{"compound": "second transition state in the aqueous cleavage of the In-O bond of In(OH)2(H2O)-OSn(OH)3 (a cluster model of an oxide of In, Ga, Zn or Sn, such as IGZO or ITO) by H3PO4", "system": "3 further explicit waters, etchant at 1 mol/L, a path on which the metal first binds the new group; at this point: In-O breaks", "method": "B3LYP-D4/C-PCM", "imag. freq. (abs. value) [cm⁻¹]": 73}
{"compound": "the transition state of the gas-phase protolysis Sc(Me-amd)Cp2 + HCl → ScCp2Cl + HMe-amd", "system": "singlet path, step 1 of 2; HMe-amd: N,N'-dimethylacetamidine, Me-amd: N,N'-dimethylacetamidinate", "method": "ωB97X-D3(BJ)", "unsigned imaginary frequency νi [cm⁻¹]": 278, "Hirshfeld group charge Q of the atoms originating from the first reactant [e]": 0.21}
{"compound": "the transition state of the gas-phase protolysis Ta(CH3)3(OH)Cl + H2O → Ta(CH3)3(OH)2 + HCl", "system": "singlet path", "method": "ωB97X-D3(BJ)", "unsigned imaginary frequency νi [cm⁻¹]": 650, "Hirshfeld group charge Q of the atoms originating from the first reactant [e]": -0.06}
{"compound": "the transition state of the gas-phase protolysis Ni(CH2CHCH2)2 + CH3SH → Ni(CH2CHCH2)(CH3S) + CH3CHCH2", "system": "singlet path", "method": "ωB97X-D3(BJ)", "unsigned imaginary frequency νi [cm⁻¹]": 1087, "Hirshfeld group charge Q of the atoms originating from the first reactant [e]": -0.05}